Within r2SCAN, NiAu4S3 in #12 is found to have a formation energy of -0.14 eV per atom. Within r2SCAN+U, Ni3SiO5 in #11 is found to have a formation energy of -1.87 eV per atom. GaReI6 in #2 was studied in r2SCAN+rVV10, where its formation energy equals -0.29 eV per atom. K5Hf3Ti4Te14 in #164 was studied in r2SCAN, where its formation energy equals -1.03 eV per atom. Within r2SCAN, BaSrI4 in #11 is found to have a formation energy of -2.00 eV per atom. Within r2SCAN, Zr2IrSn in #123 is found to have a formation energy of -0.53 eV per atom. CaCu3Ge4O12 in #204 was studied in r2SCAN, where its formation energy equals -1.65 eV per atom. SrInAlO4 in #63 was studied in r2SCAN, where its formation energy equals -2.69 eV per atom.